First-principles data

titanium(IV) oxide-II, Pb_{Ti}, 1 in 8
functional: r²SCAN+rVV10
energy of substitution: 7.5 eV

TaNb2Mo13 in P4/mmm
functional: MACE-MPA-0 (machine-learned potential)
ΔEf: -0.1 eV per atom

Mg2CdZn2Se5 in P1, neutral Se vacancy (next to 4 Mg), 30-atom cell, from the pure elements
functional: GGA-PBEsol
E_form: 3.8 eV

AlAuNb in P6_3/mmc, neutral V_{Nb}, 36-atom cell, from the pure elements
functional: MACE-MPA-0 (machine-learned potential)
E_form: 0.9 eV

Mg8SeTe7 in Pmm2
functional: optPBE-vdW
ΔEf: -1.0 eV per atom

scandium(III) phosphate (ScPO4) in Cmcm
functional: GAM
GH: 60.37 GPa
Hill Young's modulus EH: 148.7 GPa
νH: 0.232
isotropic aggregate VP: 7.389 km s⁻¹
aggregate shear-wave velocity VS: 4.367 km s⁻¹
θD^el: 625.1 K

CuGa4Al in I4/mcm
functional: OFR2
remark: doubtful: it includes the strain energy of another functional's geometry
ΔEf: 0.0 eV per atom

Zn2MgF6 in P-31m
functional: GGA-PBEsol
K0: 99 GPa

zinc-blende ZnSe, Ni_{Zn}, 25% Ni
functional: LDA
remark: doubtful: the moment doesn't fit the electron count, so bands are partly filled on this k-mesh
theoretical widest gap in the density of states around EF: 0.348 eV
theoretical highest occupied to lowest unoccupied eigenvalue gap: 0.000 eV
lab value: undoped ZnSe (F-43m): band gap 2.8 eV (0 K)

Ni5Rh4Co2 in P-1
functional: HSE06
remark: doubtful: it includes the strain energy of another functional's geometry
mixing energy relative to Rh6Ni5 and Co6Ni5 in the P-1 structure: -34.43 meV per atom

TaZr2Hf2S10 in P-3m1, neutral H_{i}, 45-atom cell, from the pure elements
functional: rVV10
E_form: 0.9 eV

LaGaSbBi in P21, Sn substituting for Bi, 1 in 8
functional: BEEF-vdW
remark: doubtful: it includes the strain energy of another functional's geometry
energy of substitution: 0.2 eV

CV2 in P-3m1, P_{C}, 1 in 9
functional: r²SCAN+rVV10
energy of substitution: 1.9 eV

FeCrAs in P-62m, W_{Cr}, 1 in 9
functional: optPBE-vdW
remark: not the ground state; doubtful: it includes the strain energy of another functional's geometry
energy of substitution: 0.3 eV

wurtzite GaN in P63mc
functional: HSE06
theoretical widest gap in the density of states around EF: 3.200 eV
theoretical highest occupied to lowest unoccupied eigenvalue gap: 3.200 eV
lab value: band gap 3.4 eV (hexagonal)

YSr4Se5 in I4/m, Hf_{Sr}, 1 in 16
functional: N12
electronic density of states near the Fermi level (within about 0.4 eV): 0.249 states/eV per atom

Al2Ni4TiSc in Amm2
functional: GGA-PBEsol
electronic density of states near the Fermi level (within about 0.4 eV): 0.734 states/eV per atom

NbC in P63/mmc, Ta substituting for Nb (site 1 of 2), 1 in 24
functional: r²SCAN
length of lattice vector a: 3.150 Å
unit cell dimension c: 15.68 Å
average bond length at the dopant site (6 nearest neighbors): 2.248 Å
relative change in volume per atom: -0.050 %

calcium orthostannate (Ca2SnO4) in Pbam, no. 55, Re substituting for Sn, 1 in 4
functional: r²SCAN
length of lattice vector a: 5.729 Å
unit-cell parameter b: 9.687 Å
unit cell dimension c: 3.260 Å
average bond length at the dopant site (6 nearest neighbors): 2.067 Å
relative change in volume per atom: -0.722 %

Be2Ge2PSbAs2 in C2
functional: GGA-PBEsol
aggregate shear-wave velocity VS: 3.267 km s⁻¹
θD^el: 394.9 K

Co3PtPd2 in P3m1
functional: r²SCAN+rVV10
electronic density of states near the Fermi level (within about 0.4 eV): 0.910 states/eV per atom
spin polarization near the Fermi level: -65.53 %
largest single-site spin moment (m_max): 2.147 Bohr magnetons

Nb3SiC in Cmcm, B_{C}, 1 in 6
functional: LDA
electronic density of states near the Fermi level (within about 0.4 eV): 0.432 states/eV per atom

AuPtCa2 in Fm-3m, neutral N_{i}, 32-atom cell
functional: r²SCAN
electronic density of states near the Fermi level (within about 0.4 eV): 0.399 states/eV per atom

kesterite copper zinc tin sulphide, Si_{Sn}, 20% Si
functional: HSE06
theoretical widest gap in the density of states around EF: 1.623 eV
theoretical highest occupied to lowest unoccupied eigenvalue gap: 1.623 eV

ZrHfSr2O6 in P4/m
functional: BLYP
me*: 0.54 mₑ

YRuIn3 in Pm-3m
functional: GGA-PBEsol
electronic density of states near the Fermi level (within about 0.4 eV): 0.439 states/eV per atom

(010) Al3BNP3 surface in Cm, 3.5 Å film
functional: HSE06
theoretical lowest direct bandgap: 3.149 eV

SnIn3Cu4 in Pmm2, neutral V_{Sn}, 32-atom cell, from the pure elements
functional: GGA-PBEsol
E_form: 1.6 eV

Bi2MgTe4, Sn_{Bi} in a sheet, 1 in 8
functional: r²SCAN
remark: doubtful: the moment doesn't fit the electron count, so bands are partly filled on this k-mesh
net spin magnetisation per cell: 0.556 Bohr magnetons
largest single-site spin moment (m_max): 0.080 Bohr magnetons

NiPdHf in I4mm
functional: r²SCAN
average volume per atom: 15 A^3/atom

beta-nickelous oxalate
functional: DD-RSH-CAM
remark: not the ground state; doubtful: the step to a band edge, which was taken from another method's bands, may not hold here
theoretical widest gap in the density of states around EF: 6.460 eV
theoretical highest occupied to lowest unoccupied eigenvalue gap: 6.460 eV

AuRhMg2 in Fm-3m, neutral Rh_{Au}, 32-atom cell, from the pure elements
functional: r²SCAN
E_form: -0.2 eV